{"compound": "carbon", "space_group": "Fd-3m", "system": "nearest-neighbor V_C–Mg_C pair, charge -3, spin 1/2, about Ci symmetry, nucleus: C with 4 C at 1.53 to 1.55 Å, 2.43 Å from the atom with the most spin, mean of 2 alike", "method": "r²SCAN on HSE06 geometries", "remark": "in a test radical the isotropic part was over 25% off the all-electron value", "isotropic HFCC for ¹³C [MHz]": 12.7, "¹³C anisotropic hyperfine parameter b (A∥ = a + 2b) [MHz]": 1.82}
{"compound": "4H-carborundum", "system": "Pd_Si defect, 4H polytype, charge -2, spin 1, on the hexagonal site of Si, about C3v symmetry, nucleus: C with 3 Si at 1.80 Å and 1 Pd at 2.14 Å, 2.14 Å from the atom with the most spin", "method": "HSE06", "remark": "the ground state is unsure", "isotropic HFCC for ¹³C [MHz]": -3.98, "¹³C anisotropic hyperfine parameter b (A∥ = a + 2b) [MHz]": -0.44, "net spin within the atom's Voronoi cell [electrons]": 0.030, "s-orbital spin population in the atom's PAW sphere [electrons]": -0.001, "Np↑ − Np↓ in the atom's PAW sphere [electrons]": 0.006}